{"formula": "cubic ordered AlSb0.75As0.25", "sg": "P-43m", "case": "As-site O, ordered phase of the alloy", "xc": "DD-RSH-CAM", "minimum O–Al interatomic distance in charge state +1 [Å]": 1.92, "distance of the O atom from the lattice site, charge +1 [Å]": 0.67, "minimum O–Al interatomic distance in charge state -1 [Å]": 1.85, "distance of the O atom from the lattice site, charge -1 [Å]": 0.89}